r²SCAN predicts that a Zn atom (with a share of the trapped electrons; neighbours O at 1.90, 2.10 and 2.15 Å; nearest metal Zn at 2.37 Å; 1.97 Å from the defect) at an O vacancy holding one H (charge -1; as H on metal; the missing O was bonded to 4 Zn; nearest metals Zn at 1.8 Å, Zn at 1.8 Å, Zn at 2.0 Å, Zn at 2.2 Å and Ga at 3.1 Å) in amorphous Ga-Zn-O with Ga:Zn = 1:2 (remark: not checked against measurements; a learned potential made the glass; it may ionize in a larger cell; metals trap two of the electrons, and in HSE06 such forms are almost never as stable as charge +1; without the cell's charged background, about 0.2 eV higher per unit of positive charge; with the core hole its sign may differ) has a Zn 1s BE shift (initial state only) vs. mean Zn BE of the defect-free film of 0.52 eV and a ΔE_B(Zn 1s, initial state) with respect to the same site in the defect-free cell of 0.30 eV.
r²SCAN predicts that F incorporated on the Te sublattice in sphalerite zinc telluride (charge +1, F relaxed off the site) has an on-site force constant of F along the softest direction of 1.3 eV/Å², an on-site force constant of F along the intermediate principal axis of 2.8 eV/Å² and a largest eigenvalue of the on-site force-constant matrix of F of 7.6 eV/Å².